Computed values

Calculations on Ga₂SiTe (I-42d, no. 122) with r2SCAN+rVV10 yield a density of 4.80 g/cm³, an energy above competing phases of 28 meV/atom and a cohesive energy of 3.52 eV/atom.
Measurements on TaSbO4 (phase not stated) find a band gap of 3.7 eV (powder). Calculations on TaSbO₄ (Pnna, no. 52) with hybrid DFT (HSE06) yield a theoretical band gap of 4.18 eV.